| Formula | System | Theory | Local magnetic moment on the Ni atom in charge state +1, within its PAW sphere [Bohr magnetons] | Local magnetic moment on the Ni atom in charge state 0, within its PAW sphere [Bohr magnetons] | Local magnetic moment on the Ni atom in charge state -1, within its PAW sphere [Bohr magnetons] | Local magnetic moment on the Ni atom in charge state -2, within its PAW sphere [Bohr magnetons] |
|---|---|---|---|---|---|---|
| wurtzite AlN | Ni_Al | r²SCAN | 1.30 | 1.79 | 1.56 | 0.94 |